r2SCAN+rVV10 run on AlN(10-10) facet whose top Al atoms each carry one NH2 and whose top N atoms each carry one H, etch step *Al + *NH2 + HF(g) + HF(g) → *Al-F + HF(g) + NH3(g) (HF turning NH2 into NH3, with a second HF as the proton's relay), lateral cell size: 0.93 nm² finished: new Al-F bond length in the product = 1.69 Å